| Compound | Symmetry | Functional | Result | experiment |
|---|---|---|---|---|
| HgAu2SiS4 | I-42m, No. 121 | r2SCAN meta-GGA | D_calc 7.08 g/cc; E_hull (compound itself excluded from the hull) 177 meV/atom; cohesive energy 3.20 eV atom⁻¹ | - |
| B2O3-II | - | r2SCAN meta-GGA | D_calc 3.10 g/cc; E_hull (compound itself excluded from the hull) 11 meV/atom; cohesive energy 6.71 eV atom⁻¹ | density 3.11 g/cm³ (B2O3-II); B2O3 (phase not stated): cohesive energy 6.467 eV per atom (heats of formation) |
| Ca2NdNbO6 | P2_1, No. 4 | r2SCAN meta-GGA | D_calc 5.12 g/cc; E_hull (compound itself excluded from the hull) -14 meV/atom | - |
| NbZn6 | Fm-3m, No. 225 | r2SCAN meta-GGA | D_calc 6.84 g/cc; cohesive energy 2.17 eV atom⁻¹; total density of states (TDOS) at E_F 0.327 per eV per atom | - |
| TiMo3Mn2B4 | Amm2, No. 38 | r2SCAN meta-GGA | D_calc 7.62 g/cc; E_hull (compound itself excluded from the hull) 24 meV/atom; cohesive energy 5.85 eV atom⁻¹; total density of states (TDOS) at E_F 0.40 per eV per atom | - |
| SrAuAl6 | P4/mmm | r2SCAN meta-GGA | D_calc 4.54 g/cc; E_hull (compound itself excluded from the hull) 5 meV/atom; cohesive energy 3.69 eV atom⁻¹; total density of states (TDOS) at E_F 0.21 per eV per atom | - |
| Rb2Sr(SeO4)2 | R-3m | r2SCAN meta-GGA | D_calc 4.29 g/cc; E_hull (compound itself excluded from the hull) -6 meV/atom; cohesive energy 4.09 eV atom⁻¹ | - |
| As2TeSe2 | C2/m | r2SCAN meta-GGA | D_calc 5.24 g/cc; E_hull (compound itself excluded from the hull) 14 meV/atom; cohesive energy 2.70 eV atom⁻¹ | - |
| NaBeAs | P6_3/mmc, No. 194 | r2SCAN+rVV10 | D_calc 3.21 g/cc; E_hull (compound itself excluded from the hull) -115 meV/atom; cohesive energy 3.22 eV atom⁻¹ | density 3.16 g/cm³ (Ni2In type, directly measured density) |
| Mg3In | P6_3/mmc, No. 194 | DFT-LDA | D_calc 3.68 g/cc; E_hull (compound itself excluded from the hull) -3 meV/atom; total density of states (TDOS) at E_F 0.44 per eV per atom | - |
| Nb3NiSi3 | C2/m, No. 12 | r2SCAN meta-GGA | D_calc 6.89 g/cc; E_hull (compound itself excluded from the hull) 41 meV/atom; cohesive energy 6.10 eV atom⁻¹; total density of states (TDOS) at E_F 0.49 per eV per atom | - |
| Mg2(BO3)F | Pnma, No. 62 | r2SCAN+rVV10 | D_calc 3.12 g/cc; E_hull (compound itself excluded from the hull) 4 meV/atom; cohesive energy 5.91 eV atom⁻¹ | - |